Calculated properties

Ca and Hf co-doped wurtzite AlN (8.33% and 8.33% of cation sites, respectively) ((0001) layer biaxially strained by -3%, one Al40Ca4Hf4N48 quasirandom cell, no configurational averaging) was studied in r2SCAN (remark: not checked against measurements), where its a-axis lattice constant equals 3.111 Å and its c-axis lattice constant equals 5.166 Å.

Tris(dimethylamino)silane adsorbed on a-SiO2 with a surface OH coverage of 4.1 per nm² (lateral cell area: 1.45 nm²) was studied in r2SCAN+rVV10 (remark: one patch of a glass that a learned potential made; the slab has a lower form), where its adsorption-induced dipole moment per cell, positive if its positive end points away from the surface equals 0.50 e Å, its zero-point energy correction to the adsorption energy equals 0.09 eV and its entropy change upon adsorption within the harmonic approximation, T = 250 °C, p = 1 bar equals -226 J/(mol K).

Within ωB97M-V//ωB97X-D3(BJ), the gas-phase dissociative electron attachment e⁻ + Zr(OtBu)3 → Zr(OtBu)2⁻ + OtBu (remark: not checked against measurements) is found to have a 0 K thermochemical limit for the reaction of 4.56 eV.

the reaction AlI3* → AlI2* + I* on Mo(111) was studied in harmonic transition-state theory on rev-vdW-DF2 (remark: this method missed its lab check on barriers; it probably has a faster way to split), where its log10 of the rate constant of the forward reaction in s⁻¹ at 200 °C equals 11.5, its log10 of the rate constant of the forward reaction in s⁻¹ at 300 °C equals 11.6, its log10 of the rate constant of the forward reaction in s⁻¹ at 400 °C equals 11.7, its log10 of the reverse rate constant in s⁻¹ at 300 °C, per site at unit coverages equals 6.0 and its log10 of the reactive sticking coefficient at 300 °C equals 0.0.